DFT results

Compound, Space group, Theory, Remark, Energy relative to the Cm phase [meV/atom]
3C-SiC, F-43m, PBE+D3, doubtful: it includes the strain energy of another functional's geometry, -858.2
zincblende Si0.5Ge0.5, -, revPBE, doubtful: it includes the strain energy of another functional's geometry, 8.69